Computed values

PBE0 predicts that a nearest-neighbor F_i–Al_Zr pair in baddeleyite (zirconium(IV) oxide) (remark: Al_Zr–F_i(0) can rearrange into a lower defect; Al_Zr–F_i can rearrange into a lower defect; the host may rearrange around F_i(0); F_i can rearrange into a lower defect) has an association energy for (Al_Zr–F_i) (q = 0) formed from Al_Zr (q = 0) + F_i (q = 0) (isolated defects minus complex) of 2.02 eV.
HSE06 gives a nearest-neighbor F_i–Al_Si pair in alpha-quartz silicon(IV) oxide (remark: Al_Si–F_i(0) can rearrange into a lower defect; Al_Si–F_i can rearrange into a lower defect; F_i can rearrange into a lower defect) an association energy for (Al_Si–F_i) (q = 0) formed from Al_Si (q = 0) + F_i (q = 0) (isolated defects minus complex) of 1.54 eV.
HSE06 gives F on O's site next to Zn on Al's site in alpha-Al2O3 in R-3c an association energy for EF at the VBM (isolated defects minus complex) of -0.17 eV, an association energy for EF at midgap (isolated defects minus complex) of 0.86 eV, an association energy for EF at the CBM (isolated defects minus complex) of 0.89 eV and an association energy for neutral defects (isolated defects minus complex) of 7.88 eV.
PBE0 predicts that a nearest-neighbor Ti_In–Hf_In pair in bixbyite diindium trioxide has an association energy for (Hf_In–Ti_In) (q = +2) formed from Hf_In (q = +1) + Ti_In (q = +1) (isolated defects minus complex) of -0.24 eV.
HSE06 predicts that a nearest-neighbor N_i–Sc_Al pair in wurtzite aluminium nitride in #186 has an association energy for (Sc_Al–N_i) (q = +2) formed from Sc_Al (q = 0) + N_i (q = +2) (isolated defects minus complex) of 0.14 eV, an association energy for (Sc_Al–N_i) (q = +1) formed from Sc_Al (q = 0) + N_i (q = +1) (isolated defects minus complex) of 0.10 eV, an association energy for (Sc_Al–N_i) (q = 0) formed from Sc_Al (q = 0) + N_i (q = 0) (isolated defects minus complex) of 0.57 eV, an association energy for (Sc_Al–N_i) (q = -1) formed from Sc_Al (q = 0) + N_i (q = -1) (isolated defects minus complex) of 0.68 eV and an association energy for (Sc_Al–N_i) (q = -3) formed from Sc_Al (q = 0) + N_i (q = -3) (isolated defects minus complex) of 0.87 eV.
HSE06 predicts that In on Hf's site next to interstitial Cu in monoclinic HfO2 in P21/c has an association energy for EF at midgap (isolated defects minus complex) of 0.44 eV and an association energy for neutral defects (isolated defects minus complex) of 4.87 eV.
HSE06 gives a nearest-neighbor C_Ge–C_Ge pair in diamond-cubic germanium an association energy for EF at the VBM (isolated defects minus complex) of -1.11 eV, an association energy for EF at midgap (isolated defects minus complex) of -1.11 eV, an association energy for EF at the CBM (isolated defects minus complex) of -0.69 eV and an association energy for neutral defects (isolated defects minus complex) of -1.11 eV.
HSE06 gives Mg on Ga's site next to Mg on Ga's site in β-Ga2O3 in C2/m an association energy for (Mg_Ga–Mg_Ga) (q = +1) formed from Mg_Ga (q = 0) + Mg_Ga (q = +1) (isolated defects minus complex) of 0.07 eV, an association energy for (Mg_Ga–Mg_Ga) (q = 0) formed from Mg_Ga (q = 0) + Mg_Ga (q = 0) (isolated defects minus complex) of -0.02 eV, an association energy for (Mg_Ga–Mg_Ga) (q = -1) formed from Mg_Ga (q = -1) + Mg_Ga (q = 0) (isolated defects minus complex) of -0.11 eV and an association energy for (Mg_Ga–Mg_Ga) (q = -2) formed from Mg_Ga (q = -1) + Mg_Ga (q = -1) (isolated defects minus complex) of -0.46 eV.
PBE0 gives a nearest-neighbor V_O–Sc_Hf pair in hafnium zirconate (HfZrO4) in #7 (chemically ordered alloy) an association energy for (Sc_Hf–V_O) (q = +2) formed from Sc_Hf (q = 0) + V_O (q = +2) (isolated defects minus complex) of 0.48 eV, an association energy for (Sc_Hf–V_O) (q = +1) formed from Sc_Hf (q = -1) + V_O (q = +2) (isolated defects minus complex) of 0.78 eV, an association energy for (Sc_Hf–V_O) (q = 0) formed from Sc_Hf (q = -1) + V_O (q = +1) (isolated defects minus complex) of 0.44 eV, an association energy for (Sc_Hf–V_O) (q = -1) formed from Sc_Hf (q = -1) + V_O (q = 0) (isolated defects minus complex) of 0.02 eV, an association energy for (Sc_Hf–V_O) (q = -2) formed from Sc_Hf (q = -1) + V_O (q = -1) (isolated defects minus complex) of -0.20 eV and an association energy for (Sc_Hf–V_O) (q = -3) formed from Sc_Hf (q = -1) + V_O (q = -2) (isolated defects minus complex) of -0.29 eV.
HSE06 gives Si on Ga's site next to Sn on Ga's site in InGaZnO4 in P2/m (an ordered alloy) an association energy for EF at the VBM (isolated defects minus complex) of -0.32 eV, an association energy for EF at midgap (isolated defects minus complex) of -0.32 eV, an association energy for EF at the CBM (isolated defects minus complex) of -0.32 eV and an association energy for neutral defects (isolated defects minus complex) of -0.32 eV.
HSE06 gives a nearest-neighbor Sb_Si–C_Si pair in zinc-blende SiGe (chemically ordered alloy) (remark: C_Si–Sb_Si(+1) can rearrange into a lower defect; C_Si(0) can rearrange into a lower defect) an association energy for (C_Si–Sb_Si) (q = +1) formed from C_Si (q = 0) + Sb_Si (q = +1) (isolated defects minus complex) of 0.08 eV.
r²SCAN gives Al on Zn's site next to F on O's site in wurtzite ZnO in P63mc an association energy for (Al_Zn–F_O) (q = +2) formed from Al_Zn (q = +1) + F_O (q = +1) (isolated defects minus complex) of -0.78 eV.
HSE06 predicts that a nearest-neighbor P_Si–N_O pair in hafnium(IV) silicate (HfSiO4) in #141 (remark: N_O–P_Si(-4) has rearranged away from the named sites; some electrons of N_O–P_Si(-4) may be the host's own; some electrons of P_Si(-3) may be the host's own) has an association energy for (N_O–P_Si) (q = -4) formed from N_O (q = -1) + P_Si (q = -3) (isolated defects minus complex) of -0.55 eV.
r²SCAN predicts that Cl on C's site next to interstitial C in 4H-SiC in P63mc (remark: Cl_C–C_i(+1) has rearranged away from the named sites) has an association energy for (Cl_C–C_i) (q = +1) formed from Cl_C (q = +1) + C_i (q = 0) (isolated defects minus complex) of 3.89 eV.
HSE06 predicts that Ca on Ga's site next to Cd on Ga's site in wurtzite GaN in P63mc has an association energy for EF at the VBM (isolated defects minus complex) of 0.26 eV, an association energy for EF at midgap (isolated defects minus complex) of -0.50 eV, an association energy for EF at the CBM (isolated defects minus complex) of -0.50 eV and an association energy for neutral defects (isolated defects minus complex) of 0.26 eV.
HSE06 predicts that a nearest-neighbor Hf_La–Al_La pair in A-type lanthanum sesquioxide (remark: the host may rearrange around Al_La–Hf_La(+2)) has an association energy for Fermi level at the host's own trapped hole's level (isolated defects minus complex) of 0.10 eV.
HSE06 predicts that a nearest-neighbor P_Si–C_Si pair in beta-trisilicon tetranitride (remark: C_Si–P_Si(-5) can rearrange into a lower defect; C_Si–P_Si(-5) has rearranged away from the named sites; the host may rearrange around C_Si–P_Si(-5); C_Si–P_Si(-5) may not be converged; some electrons of C_Si–P_Si(-5) may be the host's own; some electrons of P_Si(-3) may be the host's own) has an association energy for (C_Si–P_Si) (q = -5) formed from C_Si (q = -2) + P_Si (q = -3) (isolated defects minus complex) of 0.25 eV.
HSE06 predicts that a nearest-neighbor Cl_O–Cl_O pair in cuprite red copper oxide (remark: the host may rearrange around Cl_O(-1)) has an association energy for EF at the CBM (isolated defects minus complex) of 0.75 eV.
HSE06 predicts that Si on Al's site next to interstitial H in rhombohedral LaAlO3 in R-3c has an association energy for neutral defects (isolated defects minus complex) of 2.32 eV.
HSE06 gives a nearest-neighbor S_As–Be_Ga pair in cubic gallium monoarsenide an association energy for EF at the VBM (isolated defects minus complex) of 0.43 eV, an association energy for EF at midgap (isolated defects minus complex) of 0.43 eV, an association energy for EF at the CBM (isolated defects minus complex) of 0.43 eV and an association energy for neutral defects (isolated defects minus complex) of 1.77 eV.
HSE06 predicts that Ga on Si's site next to interstitial Cu in diamond cubic Si in Fd-3m has an association energy for (Ga_Si–Cu_i) (q = 0) formed from Ga_Si (q = -1) + Cu_i (q = +1) (isolated defects minus complex) of 0.57 eV.
PBE0 predicts that a nearest-neighbor O_i–Ge_Y pair in cubic yttrium sesquioxide (remark: Ge_Y–O_i(-1) is lower with its parts further apart) has an association energy for (Ge_Y–O_i) (q = -1) formed from Ge_Y (q = +1) + O_i (q = -2) (isolated defects minus complex) of 0.44 eV.
HSE06 predicts that a nearest-neighbor N_Te–Cl_Te pair in zinc-blende ZnTe has an association energy for EF at the VBM (isolated defects minus complex) of 0.54 eV, an association energy for EF at midgap (isolated defects minus complex) of 0.54 eV and an association energy for neutral defects (isolated defects minus complex) of 2.78 eV.
r²SCAN gives a nearest-neighbor V_Ca–Na_Ca pair in fluorite calcium difluoride (remark: the host may rearrange around Na_Ca–v_Ca(-1); the host may rearrange around v_Ca(0)) an association energy for (Na_Ca–V_Ca) (q = -1) formed from Na_Ca (q = -1) + V_Ca (q = 0) (isolated defects minus complex) of 0.66 eV.